r²SCAN gives Sc$_6$OsSi (#200) a maximum on-site magnetic moment of 0.36 Bohr magnetons, a saturation magnetization of 0.29 T, an abs((N_↑ − N_↓)/(N_↑ + N_↓)) at E$_F$ of 63 % and an E(lowest non-FM order) − E(FM) of 36 meV per magnetic atom.
r²SCAN gives CsCl-type CaTl a mass density of 7.08 g/cm³, a formation energy with respect to competing phases of -66 meV atom⁻¹, an atomisation energy per atom of 2.61 eV atom⁻¹ and an electronic density of states at the Fermi level N(E$_F$) of 0.45 per eV per atom.